First-principles data

| Crystal | Space group | Case | Theory | Remark | Surface formation energy [J/m²] |
|---|---|---|---|---|---|
| hP12-WB2 | P63/mmc | (0001) surface | r2SCAN meta-GGA | - | 2.95 |
| WKO₃(210) slab | Pm3̄m | - | r2SCAN meta-GGA | - | 1.43 |
| YH3 | P63/mmc | (10-10) surface | r2SCAN+rVV10 | - | 0.90 |
| Yb3Si5 | P-62m | (11-21) surface | r2SCAN+rVV10 | - | 1.26 |
| CoRbO₂(112̄0) slab | R3̄m | non-spin-polarized | r2SCAN+rVV10 | - | 0.91 |
| ZrIr4PtAl2 | P4/mmm | (100) surface | r2SCAN meta-GGA | - | 2.63 |
| MoSi2-type PdTi₂(110) slab | I4/mmm | - | r2SCAN+rVV10 | - | 2.38 |
| PtCuSbS₂(010) slab | Cmc2₁ | - | r2SCAN meta-GGA | - | 0.47 |
| CsInZr2O6 | P-31m | (0001) surface, another cut | r2SCAN+rVV10 | may be polar | 0.79 |
| LiCaHf2Sn2 | P-4m2 | (111) surface | DFT (PBE) | - | 0.51 |
| B2 HfRu | Pm-3m | (211) surface | DFT (PBE) | - | 2.46 |
| PtS | P42/mmc | (101) surface | r2SCAN+rVV10 | - | 1.15 |
| potassium antimonide(0001) slab | P6₃/mmc | - | r2SCAN+rVV10 | - | 0.25 |
| PrNiH3 | Cmcm | (010) surface | r2SCAN meta-GGA | - | 0.72 |
| hexagonal ditantalum nitride(213̄1) slab | P3̄1m | - | r2SCAN meta-GGA | - | 2.82 |
| tungsten triboride(011̄1) slab | P3̄m1 | - | r2SCAN meta-GGA | - | 3.34 |
| half-Heusler lanthanum platinum bismuthide(100) slab | F4̄3m | - | r2SCAN+rVV10 | - | 1.04 |
| Pa3As | Pm-3m | (211) surface | DFT (PBE) | - | 1.56 |
| CsIr3Ge5 | P6/mmm | (0001) surface, another cut | r2SCAN+rVV10 | perhaps lowered by a distortion | 0.42 |
| cubic antiperovskite SnCa₃O(100) slab | - | - | r2SCAN meta-GGA | may be polar | 1.08 |
| tetragonal tin monophosphide(101) slab | - | - | r2SCAN meta-GGA | - | 0.35 |
| In₃Zr(112) slab | I4/mmm | - | r2SCAN+rVV10 | - | 1.24 |
| PtLi₂Sb(110) slab | F4̄3m | - | r2SCAN+rVV10 | - | 0.92 |
| Pt₃P₂(010) slab | Pccn | - | r2SCAN meta-GGA | - | 1.09 |
| titanium diarsenide(110) slab | Pnnm | - | r2SCAN meta-GGA | - | 0.85 |
| MgPtSi | Pnma | (201) surface | r2SCAN meta-GGA | perhaps lowered by a distortion | 1.19 |
| Al₃Ir₃La₂(001) slab | P4/nmm | - | r2SCAN meta-GGA | - | 0.66 |
| TaHf₂Se₂S₄(0001) slab | R3̄m | - | r2SCAN meta-GGA | - | 0.04 |
| ordered SrGa₁.₅Al₀.₅(0001) slab | P6̄m2 | - | r2SCAN meta-GGA | - | 1.05 |
| Ti₂NdNaO₆(110) slab | Pmn2₁ | - | r2SCAN meta-GGA | - | 1.24 |
| ZrP2 | Pnma | (210) surface | r2SCAN meta-GGA | - | 1.14 |
| Er5Pt3 | P63/mcm | (10-12) surface | r2SCAN meta-GGA | - | 1.01 |